At the PBEsol level, a (100)-oriented film of NbPt6Ni2 (ca. 11 Å thick, in the ordered crystal's own setting, outermost Pt sites occupied by Pd) shows a work function of 5.0 eV. According to BEEF-vdW, the (110) surface of Ag8In3 in C2/m (3.7 Å film) has a work function of 4.3 eV. According to PBEsol, tetragonal WPt4Cu3(100) in I4/mmm, tetragonal (9.7 Å thin film) has a work function of 5.2 eV. At the vdW-DF2 level, trigonal SrYAu2Zn2(11-20) in P-3m1, trigonal (4.5 Å thin film) shows a work function of 3.9 eV. At the AM05 level, a (001)-oriented film of ScVSb (ca. 13 Å thick, in the ordered crystal's own setting, outermost Sc sites occupied by Hf) shows a work function of 3.8 eV. According to MS-B86bl, the (001) surface of K2NiF4-type potassium tetrafluorocobaltate(II) (6.5 Å thin film) has a work function of 2.3 eV. At the HSE06 level, monoclinic Ca2Zn3In(010) in Cm, monoclinic (9.1 Å thin film) shows a work function of 3.6 eV. At the PBEsol level, orthorhombic AgCu2AuSn2(010) in Cmcm, orthorhombic (18.9 Å thin film) shows a work function of 4.6 eV. At the HSE03 level, a sheet of TiMoSe4 in C2/m (1 layer) shows a work function of 5.9 eV. According to PBEsol, the (110) surface of Ba2SrMg in P4mm (6.0 Å film) has a work function of 2.5 eV. At the PBEsol level, the (001) surface of Ti5C4O in Immm (15.2 Å film) shows a work function of 3.6 eV. At the AM05 level, tetragonal TiPd3Zn2(110) in P4/mmm, tetragonal (8.1 Å thin film) (remark: doubtful) shows a work function of 4.1 eV.